[ωB97M-V//ωB97X-D3(BJ)] reaction Re(O)H⁺(g) → ReH⁺(g) + O(g) (remark: not checked against measurements; includes a large, rough spin-orbit shift; a ground state's spin is unsure): ΔE_diss(0 K) = 5.21 eV
[ωB97M-V//ωB97X-D3(BJ)] GaHI⁻(g) → GaI(g) + H⁻(g) (remark: not checked against measurements): ΔE_diss(0 K) = 2.49 eV
[ωB97M-V//ωB97X-D3(BJ)] gas-phase dissociation Hdmae⁺ → dmae + H⁺, parent molecule: 2-dimethylaminoethanol, dmae: 2-dimethylaminoethoxyl radical (remark: not checked against measurements): ΔE_diss(0 K) = 10.26 eV
[ωB97M-V//ωB97X-D3(BJ)] gas-phase dissociation SiMe2(NH2)2⁺ → SiMe2(NH2)⁺ + NH2 (remark: not checked against measurements): ΔE_diss(0 K) = 1.81 eV
[ωB97M-V//ωB97X-D3(BJ)] O⁺ elimination from POBr2⁺ in vacuum to yield PBr2 (remark: not checked against measurements): ΔE_diss(0 K) = 9.99 eV
[ωB97M-V//ωB97X-D3(BJ)] the gas-phase dissociation ZnI⁺ → Zn + I⁺ (remark: not checked against measurements): ΔE_diss(0 K) = 3.02 eV
[ωB97M-V//ωB97X-D3(BJ)] reaction OF⁻(g) → O(g) + F⁻(g) (remark: not checked against measurements): ΔE_diss(0 K) = 1.14 eV
[ωB97M-V//ωB97X-D3(BJ)] gas-phase dissociation GaCl2(NMe2)⁺ → GaCl(NMe2) + Cl⁺ (remark: not checked against measurements): ΔE_diss(0 K) = 8.99 eV
[ωB97M-V//ωB97X-D3(BJ)] gas-phase reaction AsH(SiH3)⁻ → AsH⁻ + SiH3 (remark: not checked against measurements): ΔE_diss(0 K) = 3.30 eV
[ωB97M-V//ωB97X-D3(BJ)] the gas-phase dissociation SiMe(vinyl)⁺ → Si(vinyl)⁺ + CH3 (remark: not checked against measurements): ΔE_diss(0 K) = 2.07 eV
[ωB97M-V//ωB97X-D3(BJ)] the gas-phase dissociation Sc(SiMe3)Cl2⁺ (rearranged) → Sc(SiMe3)Cl + Cl⁺ (remark: not checked against measurements): ΔE_diss(0 K) = 10.88 eV
[ωB97M-V//ωB97X-D3(BJ)] Si2HCl5⁻(g) → SiCl3(g) + SiHCl2⁻(g), parent molecule: pentachlorodisilane (remark: not checked against measurements): ΔE_diss(0 K) = 1.94 eV
[ωB97M-V//ωB97X-D3(BJ)] gas-phase dissociation GeMe3(StBu)⁺ → GeMe2(StBu)⁺ + CH3 (remark: not checked against measurements): ΔE_diss(0 K) = 1.31 eV
[ωB97M-V//ωB97X-D3(BJ)] H⁺ elimination from SiH2(CO)⁺ in vacuum to yield SiH(CO) (remark: not checked against measurements): ΔE_diss(0 K) = 7.94 eV
[ωB97M-V//ωB97X-D3(BJ)] the gas-phase dissociation TiCl3(NMe2)⁺ → TiCl2(NMe2)⁺ + Cl (remark: not checked against measurements): ΔE_diss(0 K) = 2.97 eV
[ωB97M-V//ωB97X-D3(BJ)] gas-phase dissociation MoO(Me-amd)⁺ → MoO + Me-amd⁺ (rearranged), Me-amd: N,N'-dimethylacetamidinato (remark: not checked against measurements): ΔE_diss(0 K) = 6.55 eV
[ωB97M-V//ωB97X-D3(BJ)] MoSCl2⁻(g) → MoSCl(g) + Cl⁻(g) (remark: not checked against measurements): ΔE_diss(0 K) = 3.09 eV
[ωB97M-V//ωB97X-D3(BJ)] gas-phase dissociation PtHMe3⁺ → PtHMe2 + CH3⁺ (remark: not checked against measurements): ΔE_diss(0 K) = 3.75 eV
[ωB97M-V//ωB97X-D3(BJ)] Nb(O)H⁻(g) → NbO⁻(g) + H(g) (remark: not checked against measurements; a ground state's spin is unsure): ΔE_diss(0 K) = 2.70 eV
[ωB97M-V//ωB97X-D3(BJ)] gas-phase dissociation WOF4(NHMe2)⁺ (in loosely held pieces) → WOF3(NHMe2) + F⁺ (remark: not checked against measurements): ΔE_diss(0 K) = 13.20 eV
[ωB97M-V//ωB97X-D3(BJ)] InBrI⁻(g) → InI⁻(g) + Br(g) (remark: not checked against measurements): ΔE_diss(0 K) = 4.11 eV
[ωB97M-V//ωB97X-D3(BJ)] gas-phase reaction RuI2(CO)2⁻ → RuI2(CO)⁻ + CO (remark: not checked against measurements): ΔE_diss(0 K) = 1.49 eV
[ωB97M-V//ωB97X-D3(BJ)] the gas-phase dissociation Co(CO)(NO)⁻ → Co(NO)⁻ + CO (remark: not checked against measurements; unsure, as CCSD(T) disagrees; spin-contaminated): ΔE_diss(0 K) = 1.81 eV
[ωB97M-V//ωB97X-D3(BJ)] gas-phase dissociation BH2Et⁺ → BH2⁺ + C2H5 (remark: not checked against measurements): ΔE_diss(0 K) = 2.44 eV